First-principles data

compound & symmetry & case & theory & remark & energy of formation [eV] \\
\hline
Hf₃Ti₄TaN₈ & R3̄m, no. 166 & neutral Ti antisite on the Hf site, supercell size: 32 atoms, reference: pure elements & GGA-PBEsol & - & -0.15 \\
Ag₄InBi & F4̄3m, no. 216 & neutral In antisite on the Bi site, supercell size: 24 atoms, reference: pure elements & GGA-PBEsol & doubtful & 0.10 \\
K₂WO₃S & C2/m, no. 12 & neutral O vacancy defect (2-fold site), supercell size: 28 atoms, reference: pure elements & GGA-PBEsol & - & 5.19 \\
Cs₃RbCd₂Pb₂ & Pm, no. 6 & neutral Pb vacancy defect (site 2 of 2), supercell size: 32 atoms, reference: pure elements & HSE06 hybrid DFT & doubtful: it includes the strain energy of another functional's geometry & 1.66 \\
TaW₂S₆ & Cm, no. 8 & neutral S vacancy defect (site 4 of 6), supercell size: 27 atoms, reference: pure elements & optB88-vdW & doubtful: it includes the strain energy of another functional's geometry & 3.31 \\
Sc₄Ir₂Pt & R3̄m, no. 166 & neutral Sc vacancy defect (11-fold site), supercell size: 28 atoms, reference: pure elements & GGA-PBEsol & - & 3.12 \\
Sc₃Ti₂TaN₆ & C2/m, no. 12 & neutral Sc antisite on the Ti site, supercell size: 36 atoms, reference: pure elements & GGA-PBEsol & - & -0.36 \\
Ru₅Rh & C2/m, no. 12 & neutral Rh vacancy defect, in the rhodium-rich limit, using a cell of 36 atoms & r2SCAN meta-GGA & - & 2.51 \\
Sc₄VRu₅ & P4/mmm, no. 123 & neutral Ru antisite on the vanadium site, supercell size: 40 atoms, reference: pure elements & HSE06 hybrid DFT & doubtful: it includes the strain energy of another functional's geometry & 2.32 \\
Pt8In2P & P4/mmm & neutral P-on-Pt antisite (site 3 of 3), 33-atom cell, from the pure elements & r2SCAN meta-GGA & - & 1.58 \\
Y3Pt12Sn & P4/mmm & neutral Sn interstitial, 32-atom cell, from the pure elements & GGA-PBEsol & - & 3.08 \\
CaPt₂ZnSi & P4/nmm, no. 129 & neutral Zn vacancy defect, supercell size: 30 atoms, reference: pure elements & PET-OMAD-S (machine-learned potential) & - & 1.43 \\